{"formula": "Rh5In6", "sg": "P4/mmm, tetragonal", "xc": "DFT-PBE", "density [g/cm³]": 9.98, "energy above competing phases [meV/atom]": 2, "cohesive energy [eV/atom]": 4.24, "states at Fermi level [per eV per atom]": 0.48}
{"formula": "Rb2Zn3GeSb4", "sg": "C222, orthorhombic", "xc": "r2SCAN+rVV10", "density [g/cm³]": 5.26, "energy above competing phases [meV/atom]": 50, "cohesive energy [eV/atom]": 2.46, "states at Fermi level [per eV per atom]": 0.32}
{"formula": "CaHfF6", "sg": "P3, trigonal", "xc": "DFT-r2SCAN", "density [g/cm³]": 3.50, "cohesive energy [eV/atom]": 5.79}
{"formula": "CsCoMoCl6", "sg": "F-43m, cubic", "xc": "r2SCAN+U", "net magnetic moment [μB/atom]": 0.67}